Task: estimate the r2SCAN result for an O atom (bonded to 3 Ga at 1.86 to 1.88 Å) in low-density amorphous InGaZnO₄ (5.24 g/cm³) (defect-free, melt-quenched sample 7) (remark: such values missed their lab check; a learned potential made the glass).
Answer: quadrupole coupling C_Q of ¹⁷O 6.33 MHz and field-gradient asymmetry η 0.14